{"compound": "ZrSn2S5Se", "space_group": "P3m1", "system": "(0001) in-plane biaxial strain of +1.6%, no out-of-plane cell relaxation", "method": "r²SCAN+D3(BJ)", "strain energy [meV atom⁻¹]": 6.004, "average in-plane stress (tensile positive) [GPa]": 2.476}
{"compound": "4H-SnS2", "space_group": "P63mc", "system": "+3.38% shear strain between [1-100] and [0001]", "method": "PET-OMat-S+D3(BJ) (machine-learned potential)", "strain energy [meV atom⁻¹]": 0.651, "σ_shear [GPa]": 0.292}